{"compound": "RbNaCuAs (rubidium sodium copper arsenide)", "space_group": "No. 11", "system": "neutral Xe interstitial, 32-atom host supercell, chemical potentials taken from the elemental phases", "method": "r2SCAN meta-GGA", "energy of formation [eV]": 2.09}
{"compound": "Al2S3", "space_group": "R-3", "system": "neutral Li interstitial, 70-atom cell, Al-rich", "method": "r²SCAN+D3(BJ)-ATM", "remark": "doubtful: it includes the strain energy of another functional's geometry", "energy of formation [eV]": -0.33}